Within HSE06+D3(BJ), C$_{4}$H$_{6}$O (C2/c, #15) is found to have a softest optical mode frequency at q = 0 (negative if unstable) of 41.47 cm-1.